Calculated properties

Compound & Symmetry & Method & Result & measured \\
\hline
Hg4SiS6 & Cc & a calculation of effective masses (r2SCAN on HSE06's structure, without spin-orbit coupling) & hole mass in the lightest direction 1.43 mₑ; hole mass in the heaviest direction 4.47 mₑ; holes' distance to the next band at their edge 0.03 eV; electrons' least distance to the next band, among the states near their edge 1.36 eV; holes' least distance to the next band, among the states near their edge 0.00 eV; distance from the electrons' edge to the other spin's 0.00 eV & - \\
orthorhombic stannous sulfide & Pnma, no. 62 & a calculation of effective masses (r2SCAN on HSE06's structure, without spin-orbit coupling) & hole mass in the lightest direction 0.36 mₑ; hole mass in the heaviest direction 3.77 mₑ; holes' distance to the next band at their edge 0.23 eV; electrons' least distance to the next band, among the states near their edge 0.66 eV; holes' least distance to the next band, among the states near their edge 0.00 eV; mean mass of the heavier carrier in r2SCAN 0.54 mₑ & hole mass = 0.95 m_e (orthorhombic, density-of-states) \\
K$_{4}$NaAlS$_{4}$ & I222, no. 23 & a calculation of effective masses (r2SCAN on HSE06's structure, without spin-orbit coupling) & hole mass in the lightest direction 2.26 mₑ; hole mass in the heaviest direction 17.37 mₑ; holes' distance to the next band at their edge 0.27 eV; least vertical distance from the electrons' band to the next, near its edge, in r2SCAN 1.55 eV; holes' least distance to the next band, among the states near their edge 0.11 eV; distance from the electrons' edge to the other spin's 0.00 eV & - \\
K$_{4}$BeP$_{2}$ & R$\bar{3}$m, no. 166 & a calculation of effective masses (r2SCAN on HSE06's structure, without spin-orbit coupling) & hole mass in the lightest direction 3.51 mₑ; hole mass in the heaviest direction 23.71 mₑ; holes' distance to the next band at their edge 0.49 eV; electrons' least distance to the next band, among the states near their edge 1.73 eV; holes' least distance to the next band, among the states near their edge 0.00 eV & - \\
SrPoO$_{3}$ & R3c, no. 161 & a calculation of effective masses (r2SCAN on HSE06's structure, without spin-orbit coupling) & hole mass in the lightest direction 0.34 mₑ; hole mass in the heaviest direction 0.39 mₑ; holes' distance to the next band at their edge 2.11 eV; electrons' least distance to the next band, among the states near their edge 0.00 eV; holes' least distance to the next band, among the states near their edge 1.97 eV & - \\
Ruddlesden-Popper Ba2SnO4 & I4/mmm & a calculation of effective masses (r2SCAN on HSE06's structure, without spin-orbit coupling) & hole mass in the lightest direction 1.66 mₑ; hole mass in the heaviest direction 2.61 mₑ; holes' distance to the next band at their edge 0.72 eV; least vertical distance from the electrons' band to the next, near its edge, in r2SCAN 1.06 eV; holes' least distance to the next band, among the states near their edge 0.15 eV & - \\
ZrGeO$_{3}$ & R$\bar{3}$, no. 148 & r2SCAN meta-GGA & hole mass in the lightest direction 0.74 mₑ; hole mass in the heaviest direction 1.24 mₑ; holes' distance to the next band at their edge 1.88 eV; electrons' least distance to the next band, among the states near their edge 0.33 eV; holes' least distance to the next band, among the states near their edge 1.43 eV & - \\
SnGeI$_{4}$ & Pm, no. 6 & a calculation of effective masses (r2SCAN on HSE06+D3's structure, without spin-orbit coupling) & hole mass in the lightest direction 0.30 mₑ; hole mass in the heaviest direction 1.09 mₑ; holes' distance to the next band at their edge 0.73 eV; electrons' least distance to the next band, among the states near their edge 0.37 eV; holes' least distance to the next band, among the states near their edge 0.63 eV; distance from the electrons' edge to the other spin's 0.00 eV & - \\
Ca2HfP2Br2 & R-3m & r2SCAN+rVV10 & hole mass in the lightest direction 0.20 mₑ; density-of-states mass of the holes 1.07 mₑ; holes' distance to the next band at their edge 0.00 eV; holes' least distance to the next band, among the states near their edge 0.00 eV; distance from the holes' edge to the other spin's 0.00 eV & - \\
Ge$_{2}$SbSeBr$_{2}$ & P$\bar{3}$m1, no. 164 & a calculation of effective masses (r2SCAN on HSE06+D3's structure, without spin-orbit coupling) & hole mass in the lightest direction 0.25 mₑ; holes' distance to the next band at their edge 0.00 eV; electrons' least distance to the next band, among the states near their edge 0.12 eV; holes' least distance to the next band, among the states near their edge 0.00 eV & - \\
Ge$_{2}$O$_{3}$ & R$\bar{3}$, no. 148 & r2SCAN meta-GGA & hole mass in the lightest direction 0.64 mₑ; hole mass in the heaviest direction 1.00 mₑ; holes' distance to the next band at their edge 1.98 eV; electrons' least distance to the next band, among the states near their edge 0.36 eV; holes' least distance to the next band, among the states near their edge 1.80 eV & - \\
strontium gallate & Fd$\bar{3}$m, no. 227 & a calculation of effective masses (r2SCAN on HSE06's structure, without spin-orbit coupling) & hole mass in the lightest direction 3.80 mₑ; hole mass in the heaviest direction 3.80 mₑ; holes' distance to the next band at their edge 0.00 eV; least vertical distance from the electrons' band to the next, near its edge, in r2SCAN 3.45 eV; holes' least distance to the next band, among the states near their edge 0.00 eV & - \\
InGa$_{3}$Te$_{4}$ & R3m, no. 160 & a calculation of effective masses (r2SCAN on HSE06+D3's structure, without spin-orbit coupling) & hole mass in the lightest direction 0.10 mₑ; hole mass in the heaviest direction 0.77 mₑ; holes' distance to the next band at their edge 0.96 eV; electrons' least distance to the next band, among the states near their edge 0.42 eV; holes' least distance to the next band, among the states near their edge 0.86 eV; mean mass of the heavier carrier in r2SCAN 0.24 mₑ & - \\
double perovskite Ba$_{2}$CaTeO$_{6}$ & - & a calculation of effective masses (r2SCAN on HSE06's structure, without spin-orbit coupling) & hole mass in the lightest direction 2.49 mₑ; hole mass in the heaviest direction 2.49 mₑ; holes' distance to the next band at their edge 0.00 eV; least vertical distance from the electrons' band to the next, near its edge, in r2SCAN 1.01 eV; holes' least distance to the next band, among the states near their edge 0.00 eV & - \\
ilmenite-type cadmium metastannate & - & a calculation of effective masses (r2SCAN on HSE06's structure, without spin-orbit coupling) & hole mass in the lightest direction 2.14 mₑ; hole mass in the heaviest direction 6.58 mₑ; holes' distance to the next band at their edge 0.22 eV; least vertical distance from the electrons' band to the next, near its edge, in r2SCAN 4.46 eV; holes' least distance to the next band, among the states near their edge 0.00 eV & - \\
BaThS3 & Cmcm & a calculation of effective masses (r2SCAN on HSE06's structure, without spin-orbit coupling) & hole mass in the lightest direction 1.05 mₑ; hole mass in the heaviest direction 3.72 mₑ; holes' distance to the next band at their edge 0.00 eV; electrons' least distance to the next band, among the states near their edge 0.44 eV; holes' least distance to the next band, among the states near their edge 0.00 eV & - \\